Calculated properties

CCSD(T)//ωB97X-D3(BJ) gives the gas-phase dissociation InOCl → InO + Cl (remark: not checked against measurements) a bond strength (BDE, 0 K) of 3.30 eV.

r²SCAN-D4//ωB97X-D3(BJ) gives the gas-phase dissociation Mo(CO)(PMe3) → Mo(PMe3) + CO (remark: not checked against measurements; a ground state's spin is unsure) a bond strength (BDE, 0 K) of 1.87 eV.

PBE0-D3(BJ)//ωB97X-D3(BJ) gives the gas-phase dissociation MoMe(CO)3 → MoMe(CO)2 + CO (remark: not checked against measurements) a bond strength (BDE, 0 K) of 1.84 eV.

CCSD(T)//ωB97X-D3(BJ) gives the gas-phase dissociation GeS → Ge + S (remark: not checked against measurements; an atom's spin-orbit lowering may be too small) a bond strength (BDE, 0 K) of 5.58 eV.

B2GP-PLYP-D3(BJ)//ωB97X-D3(BJ) predicts that the gas-phase dissociation SiMe2(SiH3) → SiMe(SiH3) + CH3 (remark: not checked against measurements) has a bond strength (BDE, 0 K) of 2.85 eV.

r²SCAN-D4//ωB97X-D3(BJ) predicts that the Br + H dissociation channel of the isolated HBr molecule (remark: not checked against measurements) has a bond strength (BDE, 0 K) of 3.69 eV.

CCSD(T)//ωB97X-D3(BJ) predicts that the unimolecular decomposition of GeClBr3(g) to GeBr3(g) and Cl(g) (remark: not checked against measurements) has a bond strength (BDE, 0 K) of 3.69 eV.

PBE0-D3(BJ)//ωB97X-D3(BJ) gives the unimolecular decomposition of SiH2(OH)(g) to SiH(OH)(g) and H(g) (remark: not checked against measurements) a bond strength (BDE, 0 K) of 2.45 eV.

B2GP-PLYP-D3(BJ)//ωB97X-D3(BJ) predicts that the unimolecular decomposition of AlCl(NH2)2(g) to Al(NH2)2(g) and Cl(g) (remark: not checked against measurements) has a bond strength (BDE, 0 K) of 5.19 eV.

B2GP-PLYP-D3(BJ)//ωB97X-D3(BJ) predicts that the gas-phase dissociation Si(NMe2)2(OH) → Si(NMe2)2 + OH (remark: not checked against measurements) has a bond strength (BDE, 0 K) of 3.46 eV.

ωB97M-V//ωB97X-D3(BJ) gives the gas-phase dissociation SiMe2(CF3) → SiMe(CF3) + CH3 (remark: not checked against measurements) a bond strength (BDE, 0 K) of 2.60 eV.

CCSD(T)//ωB97X-D3(BJ) gives the unimolecular decomposition of RuH(PF3)(g) to Ru(PF3)(g) and H(g) (remark: not checked against measurements) a bond strength (BDE, 0 K) of 2.92 eV.

r²SCAN-D4//ωB97X-D3(BJ) gives the gas-phase dissociation GaMe2(acac) → GaMe(acac) + CH3 (acac: acetylacetonato) (remark: not checked against measurements) a bond strength (BDE, 0 K) of 3.10 eV.

ωB97M-V//ωB97X-D3(BJ) gives the gas-phase dissociation GeMe3 → GeMe2 + CH3 (remark: not checked against measurements; a structure keeps a stray imaginary mode) a bond strength (BDE, 0 K) of 2.01 eV.

ωB97M-V//ωB97X-D3(BJ) gives the unimolecular decomposition of MoI2(g) to MoI(g) and I(g) (remark: not checked against measurements) a bond strength (BDE, 0 K) of 2.46 eV.

PBE0-D3(BJ)//ωB97X-D3(BJ) predicts that the gas-phase dissociation GaH(OMe)2 → GaH(OMe) + OCH3 (remark: not checked against measurements) has a bond strength (BDE, 0 K) of 3.63 eV.

r²SCAN-D4//ωB97X-D3(BJ) predicts that the unimolecular decomposition of SiHCl3(g) to SiCl3(g) and H(g) (remark: not checked against measurements) has a bond strength (BDE, 0 K) of 3.68 eV.

r²SCAN-D4//ωB97X-D3(BJ) gives the gas-phase dissociation Rh(MeCp)(C4H6) → Rh(C4H6) + MeCp (ligand: butadiene) (remark: not checked against measurements) a bond strength (BDE, 0 K) of 4.36 eV.

r²SCAN-D4//ωB97X-D3(BJ) gives the unimolecular decomposition of CHFClI(g) to CFClI(g) and H(g) (remark: not checked against measurements) a bond strength (BDE, 0 K) of 3.80 eV.

CCSD(T)//ωB97X-D3(BJ) predicts that the unimolecular decomposition of SiFI(g) to SiI(g) and F(g) (remark: not checked against measurements) has a bond strength (BDE, 0 K) of 6.11 eV.

r²SCAN-D4//ωB97X-D3(BJ) predicts that the gas-phase dissociation HfCl3(NH2) → HfCl2(NH2) + Cl (remark: not checked against measurements) has a bond strength (BDE, 0 K) of 5.27 eV.

PBE0-D3(BJ)//ωB97X-D3(BJ) predicts that the unimolecular decomposition of MoOClBr(g) to MoOCl(g) and Br(g) (remark: not checked against measurements) has a bond strength (BDE, 0 K) of 3.79 eV.

r²SCAN-D4//ωB97X-D3(BJ) predicts that the gas-phase dissociation Hf(NMe2)(OH)3 → Hf(NMe2)(OH)2 + OH (remark: not checked against measurements) has a bond strength (BDE, 0 K) of 5.46 eV.

ωB97M-V//ωB97X-D3(BJ) predicts that the unimolecular decomposition of CrOCl4(g) to CrOCl3(g) and Cl(g) (remark: not checked against measurements; spin-contaminated) has a bond strength (BDE, 0 K) of 0.55 eV.

PBE0-D3(BJ)//ωB97X-D3(BJ) predicts that the gas-phase dissociation Ga(OEt) → Ga + OEt (remark: not checked against measurements; a structure keeps a stray imaginary mode) has a bond strength (BDE, 0 K) of 3.87 eV.

ωB97M-V//ωB97X-D3(BJ) gives the gas-phase dissociation ZrF(NMe2)2 → Zr(NMe2)2 + F (remark: not checked against measurements; a ground state's spin is unsure; spin-contaminated) a bond strength (BDE, 0 K) of 6.92 eV.

PBE0-D3(BJ)//ωB97X-D3(BJ) predicts that B(OH2)(g) dissociating to B(g) and H2O(g) (remark: not checked against measurements; the neutral has a lower form) has a bond strength (BDE, 0 K) of 0.36 eV.

ωB97M-V//ωB97X-D3(BJ) gives the gas-phase dissociation ZrEt → Zr + C2H5 (remark: not checked against measurements; a ground state's spin is unsure; an atom's spin-orbit lowering may be too small) a bond strength (BDE, 0 K) of 2.33 eV.

ωB97M-V//ωB97X-D3(BJ) gives cleavage of the AlCl(NH2)–NH2 bond in gas-phase AlCl(NH2)2 (remark: not checked against measurements) a bond strength (BDE, 0 K) of 4.66 eV.

CCSD(T)//ωB97X-D3(BJ) predicts that the gas-phase dissociation disilazane → SiH3NHSiH2 + H (remark: not checked against measurements) has a bond strength (BDE, 0 K) of 3.88 eV.

ωB97M-V//ωB97X-D3(BJ) predicts that the unimolecular decomposition of TiCl4(CO)(g) to TiCl3(CO)(g) and Cl(g) (remark: not checked against measurements) has a bond strength (BDE, 0 K) of 3.13 eV.

CCSD(T)//ωB97X-D3(BJ) gives the gas-phase dissociation ZnCl(OSiH3) → ZnCl + SiH3O (remark: not checked against measurements) a bond strength (BDE, 0 K) of 4.62 eV.